First-principles data

- rhombohedral Mn2Fe2Co (space group R-3m, No. 166): MEAM (force field) cell volume per atom 12 A^3/atom